First-principles data

| crystal | space group | case | theory | d_min(Au–Au) [Å] |
|---|---|---|---|---|
| MnAl10Au2 | C2/m | dopants on mutually distant sites | r2SCAN | 3.939 |
| As14Au2Te19 | P1 | dopants on mutually distant sites | r²SCAN+rVV10 | 4.924 |
| Cd3Zn13Au2Se12Te6 | P1 | near configuration | r2SCAN | 2.729 |
| Ir13AuRh2 | Pmma | middle pair | r2SCAN | 3.846 |